DFT results

With r2SCAN+rVV10, we obtain for C9H10BrIO (P-1) a C 2p electron count per atom (filled states) of 2.9, an occupied C 2p band center relative to the valence band maximum of -4.62 eV, a H 1s electron count per atom (filled states) of 0.7, an occupied H 1s band center relative to the valence band maximum of -5.00 eV, an O 2p electron count per atom (filled states) of 4.6 and an occupied O 2p band center relative to the valence band maximum of -3.30 eV.

Calculations on Hf<sub>2</sub>Y<sub>2</sub>O<sub>5</sub>Se<sub>2</sub> (I4/mmm, no. 139) with r2SCAN yield a Se 4p electron count per atom (filled states) of 4.7 and an occupied Se 4p band center relative to the valence band maximum of -1.81 eV.

Calculations on RuNiBaO<sub>6</sub> (C2, no. 5) with r2SCAN+U yield an O 2p electron count per atom (filled states) of 4.9 and an occupied O 2p band center relative to the valence band maximum of -3.03 eV.

Calculations on Ba2NbF8 (Cm) with r2SCAN yield a Ba 5p electron count per atom (filled states) of 5.9, an occupied Ba 5p band center relative to the valence band maximum of -12.69 eV, a Nb 4d electron count per atom (filled states) of 2.5, an occupied Nb 4d band center relative to the valence band maximum of -5.52 eV, a F 2p electron count per atom (filled states) of 5.6 and an occupied F 2p band center relative to the valence band maximum of -5.87 eV.

With r2SCAN, we obtain for ZnCuLa<sub>2</sub>As<sub>2</sub>O<sub>2</sub> (P-4m2, no. 115) a Zn 3d electron count per atom (filled states) of 10, a band center ε_3d − E<sub>F</sub> of occupied Zn states of -7.16 eV, an As 4s electron count per atom (filled states) of 1.7, a band center ε_4s − E<sub>F</sub> of occupied As states of -10.67 eV, an As 4p electron count per atom (filled states) of 4.2 and a band center ε_4p − E<sub>F</sub> of occupied As states of -2.45 eV.

With r2SCAN+rVV10, we obtain for C3H20Cl2N2O5Pt (P-1) a C 2p electron count per atom (filled states) of 3.1, an occupied C 2p band center relative to the valence band maximum of -5.02 eV, an O 2p electron count per atom (filled states) of 5.0, an occupied O 2p band center relative to the valence band maximum of -3.51 eV, a Cl 3p electron count per atom (filled states) of 5.4 and an occupied Cl 3p band center relative to the valence band maximum of -2.19 eV.

With r2SCAN, we obtain for Zn<sub>2</sub>NbTi<sub>3</sub> (Cmmm, no. 65) a Ti 3d electron count per atom (filled states) of 3.0, a band center ε_3d − E<sub>F</sub> of occupied Ti states of -1.24 eV, a Nb 4d electron count per atom (filled states) of 4.7, a band center ε_4d − E<sub>F</sub> of occupied Nb states of -1.42 eV, a Zn 3d electron count per atom (filled states) of 9.9 and a band center ε_3d − E<sub>F</sub> of occupied Zn states of -7.09 eV.

With r2SCAN, we obtain for BiPtPd<sub>4</sub> (C2/m, no. 12) a Pd 4d electron count per atom (filled states) of 9.3, a band center ε_4d − E<sub>F</sub> of occupied Pd states of -2.62 eV, a Pt 5d electron count per atom (filled states) of 9.1, a band center ε_5d − E<sub>F</sub> of occupied Pt states of -2.72 eV, a Bi 6s electron count per atom (filled states) of 1.7 and a band center ε_6s − E<sub>F</sub> of occupied Bi states of -11.41 eV.

Calculations on TlPb2YCl8 (P2/m) with r2SCAN+rVV10 yield an Y 4d electron count per atom (filled states) of 1.6, a Cl 3p electron count per atom (filled states) of 5.5 and an occupied Cl 3p band center relative to the valence band maximum of -2.12 eV.

Calculations on BaSbO2F (Cmcm) with r2SCAN yield an O 2p electron count per atom (filled states) of 5.1, an occupied O 2p band center relative to the valence band maximum of -2.92 eV, a F 2p electron count per atom (filled states) of 5.8 and an occupied F 2p band center relative to the valence band maximum of -2.76 eV.

Calculations on Sn<sub>2</sub>Rh<sub>3</sub>Y (P6/mmm, no. 191) with r2SCAN yield a Sn 5p electron count per atom (filled states) of 2.7 and a band center ε_5p − E<sub>F</sub> of occupied Sn states of -3.73 eV.

With r2SCAN+rVV10, we obtain for Ca<sub>3</sub>SbAs (Pmmn, no. 59) a Sb 5s electron count per atom (filled states) of 1.8, an occupied Sb 5s band center relative to the valence band maximum of -8.26 eV, a Sb 5p electron count per atom (filled states) of 4.9, an occupied Sb 5p band center relative to the valence band maximum of -1.32 eV, an As 4s electron count per atom (filled states) of 1.8 and an occupied As 4s band center relative to the valence band maximum of -9.74 eV.

Calculations on ScY<sub>2</sub>K<sub>3</sub>O<sub>6</sub> (C2/m, no. 12) with r2SCAN yield an O 2p electron count per atom (filled states) of 5.1 and an occupied O 2p band center relative to the valence band maximum of -1.14 eV.

With r2SCAN+rVV10, we obtain for GaRb<sub>4</sub>Br<sub>7</sub> (C2, no. 5) a Rb 4p electron count per atom (filled states) of 6.0, an occupied Rb 4p band center relative to the valence band maximum of -9.49 eV, a Ga 4s electron count per atom (filled states) of 1.0, an occupied Ga 4s band center relative to the valence band maximum of -7.35 eV, a Ga 4p electron count per atom (filled states) of 1.6 and a Br 4p electron count per atom (filled states) of 5.6.

With r2SCAN, we obtain for CeRb<sub>2</sub>Te<sub>3</sub>O<sub>12</sub> (R-3m, no. 166) a Rb 4p electron count per atom (filled states) of 6.0, an occupied Rb 4p band center relative to the valence band maximum of -8.91 eV, a Ce 5d electron count per atom (filled states) of 1.5, an occupied Ce 5d band center relative to the valence band maximum of -2.85 eV, a Ce 4f electron count per atom (filled states) of 0.9 and an occupied Ce 4f band center relative to the valence band maximum of -1.21 eV.

With r2SCAN, we obtain for scheelite calcium tungstate a W 5d electron count per atom (filled states) of 3.1, an occupied W 5d band center relative to the valence band maximum of -3.74 eV, an O 2p electron count per atom (filled states) of 4.9 and an occupied O 2p band center relative to the valence band maximum of -2.11 eV.

With r2SCAN, we obtain for Ca3ZrPd4 (P4/mmm) a Zr 4d electron count per atom (filled states) of 3.0, a band center ε_4d − E<sub>F</sub> of occupied Zr states of -2.60 eV, a Pd 4d electron count per atom (filled states) of 9.5 and a band center ε_4d − E<sub>F</sub> of occupied Pd states of -3.01 eV.

With r2SCAN+U, we obtain for ScPuF6 (Fm-3m) a F 2p electron count per atom (filled states) of 5.5 and an occupied F 2p band center relative to the valence band maximum of -5.29 eV.

Calculations on La<sub>6</sub>SbS<sub>4</sub> (Cmcm, no. 63) with r2SCAN+rVV10 yield a La 5d electron count per atom (filled states) of 2.1, a band center ε_5d − E<sub>F</sub> of occupied La states of -2.71 eV, a La 4f electron count per atom (filled states) of 0.2, a band center ε_4f − E<sub>F</sub> of occupied La states of -2.27 eV, a Sb 5s electron count per atom (filled states) of 1.5 and a band center ε_5s − E<sub>F</sub> of occupied Sb states of -9.36 eV.

With r2SCAN+rVV10, we obtain for K2TeCl5 (Cmcm) a K 3p electron count per atom (filled states) of 6.0, a band center ε_3p − E<sub>F</sub> of occupied K states of -13.91 eV, a Te 5s electron count per atom (filled states) of 1.7, a band center ε_5s − E<sub>F</sub> of occupied Te states of -11.02 eV, a Te 5p electron count per atom (filled states) of 2.9 and a Cl 3p electron count per atom (filled states) of 5.5.

With r2SCAN, we obtain for Pa<sub>2</sub>EuBa<sub>3</sub>O<sub>9</sub> (C2, no. 5) a Ba 5p electron count per atom (filled states) of 5.8, an occupied Ba 5p band center relative to the valence band maximum of -14.64 eV, a Eu 5d electron count per atom (filled states) of 1.0, an occupied Eu 5d band center relative to the valence band maximum of -5.42 eV, a Eu 4f electron count per atom (filled states) of 6.8 and an occupied Eu 4f band center relative to the valence band maximum of -0.18 eV.

Calculations on GdLuHg2 (P4/mmm) with r2SCAN yield a Lu 4f electron count per atom (filled states) of 14, a band center ε_4f − E<sub>F</sub> of occupied Lu states of -5.70 eV, a Hg 5d electron count per atom (filled states) of 9.8 and a band center ε_5d − E<sub>F</sub> of occupied Hg states of -7.80 eV.

Calculations on AlPd<sub>3</sub>Ti<sub>2</sub> (Cmmm, no. 65) with r2SCAN yield a Ti 3d electron count per atom (filled states) of 2.8, a band center ε_3d − E<sub>F</sub> of occupied Ti states of -1.78 eV, a Pd 4d electron count per atom (filled states) of 9.3, a band center ε_4d − E<sub>F</sub> of occupied Pd states of -3.92 eV, an Al 3p electron count per atom (filled states) of 2.4 and a band center ε_3p − E<sub>F</sub> of occupied Al states of -3.76 eV.

Calculations on Cr<sub>2</sub>K<sub>3</sub>Br<sub>9</sub> (P6<sub>3</sub>/m, no. 176) with r2SCAN+U+rVV10 yield a K 3p electron count per atom (filled states) of 6.0, an occupied K 3p band center relative to the valence band maximum of -12.24 eV, a Cr 3d electron count per atom (filled states) of 4.6, an occupied Cr 3d band center relative to the valence band maximum of -2.09 eV, a Br 4p electron count per atom (filled states) of 5.5 and an occupied Br 4p band center relative to the valence band maximum of -1.61 eV.

Calculations on Sn<sub>2</sub>Ga<sub>3</sub>NiY<sub>3</sub> (P-62m, no. 189) with r2SCAN yield a Ga 4p electron count per atom (filled states) of 2.2, a band center ε_4p − E<sub>F</sub> of occupied Ga states of -3.43 eV, a Sn 5s electron count per atom (filled states) of 1.3, a band center ε_5s − E<sub>F</sub> of occupied Sn states of -7.85 eV, a Sn 5p electron count per atom (filled states) of 2.9 and a band center ε_5p − E<sub>F</sub> of occupied Sn states of -2.69 eV.

Calculations on Na3NpSn2Se6 (C2/m) with r2SCAN+rVV10 yield a Se 4p electron count per atom (filled states) of 4.7 and a band center ε_4p − E<sub>F</sub> of occupied Se states of -2.60 eV.

Calculations on IrTi (Pm-3m, no. 221) with r2SCAN yield a Ti 3d electron count per atom (filled states) of 2.8, a band center ε_3d − E<sub>F</sub> of occupied Ti states of -3.23 eV, an Ir 5d electron count per atom (filled states) of 8.0 and a band center ε_5d − E<sub>F</sub> of occupied Ir states of -4.04 eV.

With r2SCAN, we obtain for W<sub>2</sub>InRbO<sub>8</sub> (P-3m1, no. 164) a W 5d electron count per atom (filled states) of 3.2, an occupied W 5d band center relative to the valence band maximum of -3.19 eV, an O 2p electron count per atom (filled states) of 4.8 and an occupied O 2p band center relative to the valence band maximum of -1.70 eV.

Calculations on Zr<sub>2</sub>BiBa<sub>3</sub>O<sub>9</sub> (P-3m1, no. 164) with r2SCAN yield a Ba 5p electron count per atom (filled states) of 5.9, a band center ε_5p − E<sub>F</sub> of occupied Ba states of -12.61 eV, a Bi 6s electron count per atom (filled states) of 1.4, a band center ε_6s − E<sub>F</sub> of occupied Bi states of -9.04 eV, a Bi 6p electron count per atom (filled states) of 1.2 and a band center ε_6p − E<sub>F</sub> of occupied Bi states of -5.45 eV.

Calculations on Bi<sub>3</sub>CuTi<sub>2</sub> (P-4m2, no. 115) with r2SCAN yield a Ti 3d electron count per atom (filled states) of 2.9, a band center ε_3d − E<sub>F</sub> of occupied Ti states of -1.35 eV, a Cu 3d electron count per atom (filled states) of 9.7, a band center ε_3d − E<sub>F</sub> of occupied Cu states of -2.92 eV, a Bi 6s electron count per atom (filled states) of 1.8 and a band center ε_6s − E<sub>F</sub> of occupied Bi states of -11.06 eV.

With r2SCAN+U+rVV10, we obtain for HgCu<sub>2</sub>RbCl<sub>6</sub> (P-1, no. 2) a Rb 4p electron count per atom (filled states) of 6.0, an occupied Rb 4p band center relative to the valence band maximum of -10.22 eV, a Cu 3d electron count per atom (filled states) of 9.6, an occupied Cu 3d band center relative to the valence band maximum of -2.78 eV, a Hg 5d electron count per atom (filled states) of 9.9 and an occupied Hg 5d band center relative to the valence band maximum of -6.85 eV.

Calculations on RuMn<sub>2</sub>Te<sub>6</sub> (P-31m, no. 162) with r2SCAN+rVV10 yield a Te 5p electron count per atom (filled states) of 4.3 and a band center ε_5p − E<sub>F</sub> of occupied Te states of -3.06 eV.